{"formula": "a-InGaZnO4 model prepared by cooling at 3 K/ps", "case": "Zn atom (neighbours O at 1.95, 2.01, 2.06, 2.09 and 2.13 Å; nearest metal Ga at 2.97 Å; 4.4 Å from the defect) at interstitial H (charge 0; as H on metal; nearest metals Zn at 1.7 Å, Ga at 2.1 Å, Zn at 2.8 Å, Ga at 3.2 Å and In at 3.4 Å)", "xc": "r2SCAN meta-GGA", "remark": "a learned potential made the glass; the isotropic part lacks core polarization; this form is never the stable one in HSE06", "isotropic ⁶⁷Zn hyperfine coupling [MHz]": -1.5, "principal ⁶⁷Zn hyperfine value (smallest in size) [MHz]": 0.6, "principal ⁶⁷Zn hyperfine value (middle in size) [MHz]": -2.3, "principal ⁶⁷Zn hyperfine value (largest in size) [MHz]": -2.7}